Calculated properties

At the r2SCAN meta-GGA level, ZrTa5C6 in C2/m (remark: 100% if the elements aren't told apart) shows a fraction of the Wulff shape covered by the predominant {hkl} family of 67 %.

At the r2SCAN meta-GGA level, gamma-BaAlF$_{5}$ in No. 4 shows a fraction of the Wulff shape covered by the predominant {hkl} family of 19 %.

At the r2SCAN meta-GGA level, Fe$_{8}$Al$_{2}$Si in No. 166 (remark: 54% if the elements aren't told apart) shows a fraction of the Wulff shape covered by the predominant {hkl} family of 27 %.

According to r2SCAN meta-GGA, CrMnSb2 in P-3m1 (remark: 34% if the elements aren't told apart) has a fraction of the Wulff shape covered by the predominant {hkl} family of 26 %.

According to r2SCAN meta-GGA, Sc$_{3}$ZrN$_{4}$ in No. 65 (remark: 100% if the elements aren't told apart) has a fraction of the Wulff shape covered by the predominant {hkl} family of 67.2 %.

At the r2SCAN+rVV10 level, Au$_{7}$Zn in No. 12 (remark: 38% if the elements aren't told apart) shows a fraction of the Wulff shape covered by the predominant {hkl} family of 25 %.

According to r2SCAN+rVV10, Zn$_{3}$TeSe$_{2}$ in No. 9 has a fraction of the Wulff shape covered by the predominant {hkl} family of 32 % and a Wulff shape sphericity Ψ of 0.90.